## MoO₂Cl₂* dissociation to MoOCl₂* + O* on CO/Mo(110) with 7.1 CO species/nm², A = 1.12 nm²
harmonic transition-state theory on optB88-vdW//rev-vdW-DF2 results
remark: the same calculation in rev-vdW-DF2 missed its lab check on clean surfaces' barriers; may be too fast, as any rise to the separated fragments isn't counted
log10 of the reaction probability per collision from the gas (300 °C, if the layer doesn't block it): 0.0